When alpha-cristobalite germanium(IV) oxide (P41212) is calculated with HSE06 hybrid DFT, the calculated band gap is 5.50 eV. As measured, GeO2 (rutile, P42/mnm) has a band gap of 4.6 eV. When AgInZn4 (F-43m) is calculated with r2SCAN meta-GGA (remark: doubtful), the electronic DOS in a window of about ±0.4 eV centered on the Fermi energy is 0.338 states/eV per atom. When the (100) face of Nb6PtV (I4/mmm) (4.6 Å film) is calculated with HSE06 hybrid DFT, the calculated band gap is 0.00 eV. When Ag2Cu3 (I4/mmm) is calculated with DFT (PBEsol) (remark: without LO-TO splitting), the maximum zone-center phonon frequency (no LO-TO splitting) is 234 cm⁻¹. We ran r2SCAN+rVV10 on the (110) face of CrH6Rb3 (Fm-3m) (12.3 Å film) and found that its ionization potential is 3.67 eV. When AgBa2 (I4/mmm) is calculated with DFT (PBEsol), the Debye temperature derived from elastic moduli is 135.4 K. We ran PET-OMat-S (machine-learned potential) on a substitutional Fe impurity at the Pt site (13-fold site) in AlMg5Pt6 (Immm) (1 in 12) and found that its energy of substitution is 2.29 eV. We ran r2SCAN meta-GGA on PtAlO4 (I41md) (remark: doubtful: the average over energy may be far from the value at the Fermi level itself, and can even change the other way) and found that its electronic DOS in a window of about ±0.4 eV centered on the Fermi energy is 0.443 states/eV per atom. We ran MGGAC on the (010) face of As2Pd3 (Ibam) (20.5 Å film) and found that its work function is 4.90 eV. When P2ScTi2Zr (I4mm) is calculated with mBEEF, the electronic DOS in a window of about ±0.4 eV centered on the Fermi energy is 0.716 states/eV per atom. When a substitutional Ge impurity at the As site in As2CaRu2 (I4/mmm) (1 in 10) is calculated with PET-OMAD-S (machine-learned potential), the energy of substitution is 0.08 eV. When Magnéli phase O9Ti5 is calculated with r2SCAN meta-GGA, the enthalpy of formation is -3.28 eV atom⁻¹. Measurements on it find a formation enthalpy of -4319.5 kJ/mol (298 K). When Ag2S2SnTe (Cmc21) is calculated with DFT (PBEsol) (remark: without LO-TO splitting), the maximum zone-center phonon frequency (no LO-TO splitting) is 340 cm⁻¹. We ran DFT-LDA on a neutral La-site vacancy (site 4 of 5) in BiLa14Mg (P4/mmm) (32-atom cell) and found that its electronic DOS in a window of about ±0.4 eV centered on the Fermi energy is 1.398 states/eV per atom. When a neutral O-site vacancy (site 4 of 8) in quadruple perovskite BiMn7O12 (Cm) (40-atom cell) is calculated with r2SCAN meta-GGA, the electronic DOS in a window of about ±0.4 eV centered on the Fermi energy is 0.183 states/eV per atom, the degree of spin polarisation around EF is 80.93 %, the net μ_spin per cell is 56 μB and the largest local magnetic moment (spin contribution) is 4.002 μB. When a neutral Sc vacancy in MgSc2RuC (P4/mmm) (30-atom cell, from the pure elements) is calculated with r2SCAN+SOC (remark: doubtful: it includes the strain energy of another functional's geometry), the E_f is 3.04 eV.